Simulation summary

crystal & symmetry & system & theory & remark & result \\
\hline
amorphous In-Ga oxide (In:Ga = 1:2) & - & O atom (bonded to 2 In and 2 Ga at 1.88 to 2.36 Å), defect-free, quenched sample 6 & r²SCAN & such values missed their lab check; a learned potential made the glass & quadrupole coupling C_Q of ¹⁷O -2.50 MHz; field-gradient asymmetry η 0.83 \\
Si on C(111) diamond fully capped with H (one per top C atom), single-adatom limit & - & - & r²SCAN+rVV10 & not checked against measurements & adsorption energy from the free atom (negative if bound) -0.535 eV \\
HfC & Fm-3m & Cl migration by the interstitial mechanism, at rest Cl takes a site of C and pushes that atom out & RPBE on rescaled r²SCAN geometries & not checked against measurements; a lower path may have been missed & migration barrier for diffusion in three dimensions (without zero-point energy) 4.94 eV; migration barrier for diffusion in three dimensions (with zero-point energy from r2SCAN) 4.93 eV \\
monoclinic ZrO$_{2}$ & P2$_{1}$/c & Os-on-Zr substitution, charge +3, spin 1/2, about C1 symmetry, nucleus: Zr with 7 O at 2.04 to 2.30 Å, 3.48 Å from the atom with the most spin & PBEsol on HSE06 geometries & - & net spin on the atom (in its Voronoi cell) 0.007 electrons \\
GeO$_{2}$ layer on the (001) surface of germanium & - & O atom (bonded to 2 Ge at 1.74 to 1.76 Å with an angle of 151°; 3.0 Å from the defect's centre; 1.3 Å into the amorphous GeO2 from the interface) at an O vacancy (charge 0; 0.1 Å into the amorphous GeO2 from the interface) in a stack & HSE06 ΔSCF & atoms' shifts narrowly missed their lab check; one small model of the interface & core-level O 1s binding-energy shift (relative to the same atom without the defect) -0.49 eV \\
wurtzite GaN & P6$_{3}$mc & In-on-Ga substitution neighboring a Ga monovacancy, total magnetic moment 2 μB for q = -1 and 1 μB for q = -2, metastable configuration at q = -2 & HISS + one-dimensional multiphonon theory with HSE06 coupling & from an extrapolated curve; other routes probably dominate; such values missed their lab check badly, and real capture can be far faster & direct multiphonon capture cross-section at 300 K (electron capture at charge -1) 7.8e-23 cm²; direct multiphonon capture cross-section at 300 K (hole capture at charge -2) 1.5e-21 cm² \\
Cr in place of Hf at the 180° domain wall on (010) in polar orthorhombic (Pca21) Hf0.5Zr0.5O2 & - & with the tetragonal pattern reversed and the polar layers in register, which is locally Pbca, cations ordered in planes that alternate along c, charge -1, defect at (0, 0, 0) of the non-polar parent's cell, one defect per 53 Å² of wall & r²SCAN+rVV10 & not checked against measurements; uncorrected for its images' field, which can attract the wall & binding energy to the wall (positive if they attract) 0.011 eV; size of its energy difference between the two domains 0.001 eV \\
Rh(111) (clean) & - & band of the up-and-down vibration of H bonded to three Rh (one mode per cell) at the reacting site before the step F* + H* → HF (earlier: HF dissociates at a bond to H), A$_{cell}$ = 1.0 nm² & GGA-PBEsol & not checked against measurements & infrared intensity (per cell, field normal to the surface) 0.1 km/mol \\
In$_{2}$O$_{3}$ in the amorphous phase & - & O atom (neighbours In at 2.09 Å (which has 6 O), In at 2.12 Å (6 O), In at 2.16 Å (6 O), In at 2.26 Å (6 O)), sample 6, generated by quenching, no defect introduced & HSE06 ΔSCF on r²SCAN geometries & not checked against measurements; a learned potential made the glass & core-level O 1s binding-energy shift (relative to its element's mean in the defect-free film) -0.10 eV \\
initially bare 4H-SiC(11-20), after adsorbing 14.9 HCl per nm² & - & removal of one surface atom as SiCl4(g), 1.07 nm² cell & HSE06//r²SCAN+rVV10 & not checked against measurements; a rebuilt layer, which a real surface needn't reach; an upper bound & removal energy (at the easiest site found, with any ligands taken from the surface) 3.38 eV \\
fluorinated m-HfO$_{2}$($\bar{1}$11) at a coverage of 18.3 F atoms nm⁻² & - & C atom (bonded to 2 F and C; one of 2 alike) of intact adsorbed hexafluorobutadiene, coverage 0.76 × 10¹⁴ cm⁻² & r²SCAN+rVV10 & the surface is metastable, as it has a lower form & shortest bond length C-F 1.30 Å; longest bond length C-F 1.31 Å; bond length C-C 1.33 Å; height above the adsorbate-free surface's top heavy atom 1.8 Å \\
polar orthorhombic (Pca21) ZrO2 with Ga on 3.12% of the cation sites and V on 3.12% of the cation sites & - & stress-free, one quasi-random Zr30GaVO64 cell, single domain, axis 1 the long one and 3 along the polarization as counted from fluorite & HSE & not checked against measurements & elastic constant C44 77 GPa; elastic constant C55 58 GPa; elastic constant C66 96 GPa \\
ZnTe:Ga (F-43m, N_Ga = 5.6×10²⁰ cm⁻³, 3.12% of Zn sites) & - & periodically repeated neutral impurity, at the pure host's r2SCAN+rVV10 lattice constants, SOC not included & TASK on r²SCAN geometries & not checked against measurements & calculated mean energy of the minority-spin Ga s level in the gap (above the valence band edge) 2.45 eV; calculated bottom of the minority-spin Ga s level in the gap (above the valence band edge) 2.15 eV; calculated top of the minority-spin Ga s level in the gap (above the valence band edge) 2.54 eV; filling of the minority-spin Ga s level in the gap 0.0 %; share on Ga of the minority-spin Ga s level in the gap 34 % \\
HfSiO$_{4}$ & I4$_{1}$/amd & Ti-on-Hf substitution neighboring H in an interstitial position, charge 0, spin 1/2, about C1 symmetry, nucleus: O with 1 Si at 1.61 Å, 1 Ti at 2.09 Å and 1 Hf at 2.21 Å, 2.09 Å from the atom with the most spin & HSE & - & isotropic ¹⁷O hyperfine coupling a 4.76 MHz; axial ¹⁷O hyperfine coupling b (A∥ = a + 2b) -2.27 MHz; quadrupole coupling eQVzz/h of ¹⁷O 3.04 MHz; field-gradient asymmetry η 0.88; net spin on the atom (in its Voronoi cell) 0.021 electrons; net s spin on the atom (in its PAW sphere) -0.001 electrons \\
tetragonal (P42/nmc) Hf0.5Zr0.5O2 with Ga on 3.12% of the cation sites and P on 3.12% of the cation sites & - & stress-free, one quasi-random Hf15Zr15GaPO64 cell & DFT-LDA & not checked against measurements & shortest edge of the pseudocubic cell 5.011 Å; middle edge of the pseudocubic cell 5.020 Å; longest edge of the pseudocubic cell 5.098 Å \\
amorphous GaZnO_x (Ga/Zn = 1/5) & - & O atom (bonded to 4 Zn; 3.78 Å from the defect) (the higher in coupling of 2 such) at interstitial H (charge -1; as a hydroxyl; nearest metals Zn at 2.3 Å, Zn at 2.4 Å, Zn at 2.6 Å, Ga at 2.6 Å and Zn at 2.6 Å) & r²SCAN & such values missed their lab check; a learned potential made the glass; metals trap two of the electrons, and in HSE06 such forms are almost never as stable as charge +1; includes a lasting rearrangement of the glass & quadrupole coupling C_Q of ¹⁷O 2.16 MHz; field-gradient asymmetry η 0.31 \\
β-Si$_{3}$N$_{4}$ & - & Rh in an interstitial position, charge +2, spin 1/2, about Ci symmetry, nucleus: N with 3 Si at 1.78 to 1.80 Å and 1 Rh at 2.29 Å, 2.29 Å from the atom with the most spin, mean of 2 alike, the lower in isotropic coupling's size of 2 such & DD-PBE0 on HSE06 geometries & - & isotropic ¹⁴N hyperfine coupling a 3.03 MHz; axial ¹⁴N hyperfine coupling b (A∥ = a + 2b) 0.52 MHz; net spin on the atom (in its Voronoi cell) 0.004 electrons \\
the reaction TiI4* + H* → TiI3* + HI* on Si/Ti-terminated Ti5Si3(0001) & - & - & RPBE//rev-vdW-DF2 & this method puts whole depositions too far uphill; the program warned about an electronic state & reaction energy (each species adsorbed separately) 0.96 eV \\
Hf$_{0.25}$Zr$_{0.75}$O$_{2}$ in the tetragonal P42/nmc structure with Al replacing 12.5% of the cations, charge-balanced by vacancies on 3.12% of the O sites & - & cell and ions relaxed to zero stress, single Zr$_{21}$Hf$_{7}$Al$_{4}$O$_{62}$ SQS cell & DFT-LDA & not checked against measurements; the tetragonal cell is distorted, and is tetragonal only on average & shortest edge of the pseudocubic cell 4.994 Å; middle edge of the pseudocubic cell 5.023 Å; longest edge of the pseudocubic cell 5.085 Å \\
CoCl$_{2}$(10$\bar{1}$4) with a single CoCl$_{2}$ unit added & - & reaction Co(PEt3)* + 2 Cl* → CoCl2(PEt3)(g) at the added Co atom (originally bonded to 4 Cl), A = 1.49 nm² per surface cell & RPBE//r²SCAN+rVV10 & not checked against measurements; another spin state is close in energy; its electronic state is in doubt & desorption energy of the etch product 0.45 eV \\
O vacancy decorated with 2 H atoms in the interfacial region of Al$_{2}$O$_{3}$ on GaN(0001) & - & 4.8 Å into amorphous Al$_{2}$O$_{3}$ from interface 1 (Ga face, (0001), of GaN) & r²SCAN & one site in one model; not checked against measurements & binding energy (positive if bound) relative to 2 free H atoms (charge 0 before and after) 4.81 eV; binding energy (positive if bound) relative to 2 free H atoms (Fermi level at the CBM of GaN) 4.81 eV \\
wurtzite AlN & - & Zr-on-Al substitution neighboring a Zr-on-Al substitution, charge -1, spin 1/2, about Cs symmetry, nucleus: N with 3 Al at 1.83 to 1.87 Å and 1 Zr at 2.12 Å, 2.12 Å from the atom with the most spin, mean of 2 alike & r²SCAN on HSE06 geometries & - & quadrupole coupling eQVzz/h of ¹⁴N -0.88 MHz; net spin on the atom (in its Voronoi cell) 0.038 electrons \\
single Co adatom on one layer of pseudomorphic Au on Ru(0001) & - & - & transition-state theory on PBEsol with r²SCAN+rVV10's prefactor & not checked against measurements; the added element's arrangement is assumed; the prefactor is assumed, and may be tenfold off & rate per path of exchange with a surface atom (25 °C) 0.00039 s⁻¹; rate per path of exchange with a surface atom (100 °C) 0.58 s⁻¹; rate per path of exchange with a surface atom (250 °C) 2400 s⁻¹; rate per path of exchange with a surface atom (400 °C) 240000 s⁻¹ \\
amorphous InGaO_x (In/Ga = 1/1) & - & Ga atom (with a share of the trapped electrons; neighbours O at 1.85, 1.87 and 1.94 Å; nearest metal Ga at 2.45 Å; 1.4 Å from the defect) at an O vacancy (charge 0; the missing O was bonded to 3 Ga; nearest metals Ga at 1.4 Å, Ga at 1.9 Å, Ga at 2.3 Å, In at 3.4 Å and Ga at 3.7 Å) & HSE06 on r²SCAN geometries & such values missed their lab check; a learned potential made the glass & quadrupole coupling C_Q of ⁷¹Ga 14.6 MHz; field-gradient asymmetry η 0.66 \\